Computed values

1. Sr<sub>2</sub>HfO<sub>4</sub> [I4/mmm, No. 139], P = 15 GPa: r2SCAN volume per atom 13.9 Å³ per atom
2. Cu<sub>4</sub>AgGa [Cmmm, No. 65]: PBEsol volume per atom 12.8 Å³ per atom